compound, symmetry, functional, remark, result
Cu14MgO16, P1, r2SCAN+U+rVV10, -, largest atomic moment 0.64 μB; magnetisation 0.00 T; size of the spin polarisation at Fermi level 0.00 %; lead of parallel spins over the best other order -46 meV per magnetic atom
olivine-type Mn2GeTe4, -, r2SCAN+rVV10, -, largest atomic moment 4.37 μB; magnetisation 0.00 T; size of the spin polarisation at Fermi level 30 %; lead of parallel spins over the best other order -61 meV per magnetic atom
RhTi3V4S14, "P3, no. 143", r²SCAN, -, largest atomic moment 1.69 μB; magnetisation 0.20 T; lead of parallel spins over the best other order 12 meV per magnetic atom
Nb4FeGa, "P4/mcc, no. 124", r²SCAN, -, largest atomic moment 1.96 μB; magnetisation 0.00 T; size of the spin polarisation at Fermi level 0.00 %; lead of parallel spins over the best other order -33 meV per magnetic atom
Lu3SiC, "Cmcm, no. 63", r²SCAN, the magnetic order is undecided, largest atomic moment 0.11 μB; magnetisation 0.13 T; size of the spin polarisation at Fermi level 24 %
CuMg4O5, "P2_1/m, no. 11", r2SCAN+U, -, largest atomic moment 0.65 μB; magnetisation 0.00 T; lead of parallel spins over the best other order -59 meV per magnetic atom
SrFeO4, "I4_1/amd, no. 141", HSE06, -, largest atomic moment 1.38 μB; magnetisation 0.00 T; lead of parallel spins over the best other order -8 meV per magnetic atom
NiTc2O8, "P-3, no. 147", r2SCANh, the magnetic order is undecided, largest atomic moment 1.69 μB; magnetisation 0.14 T; lead of parallel spins over the best other order 0.0 meV per magnetic atom